Calculated properties

The reaction InCl3(PMe3)* + 3 H* (on O) → In vacancy holding 3 H + InCl3(PMe3)(g) at a top In atom (originally bonded to 5 O) on bare bixbyite In2O3(111) (1.78 nm² cell) was studied in r2SCAN+rVV10 (remark: not checked against measurements; a state may be metastable; the last uptake includes an O atom's return to its site), where its desorption energy of the etch product equals 2.67 eV.

Within scalar-relativistic r2SCAN, a free pair of neutral rhodium and bismuth atoms (lowest electronic state found, the interaction energy over the bare nuclei's repulsion) (remark: not checked against measurements) is found to have a screening function (0.4 Å apart) of 0.0618, a screening function (0.45 Å apart) of 0.0487, a screening function (0.5 Å apart) of 0.0391, a screening function (0.6 Å apart) of 0.0262, a screening function (0.7 Å apart) of 0.0178 and a screening function (0.8 Å apart) of 0.0120.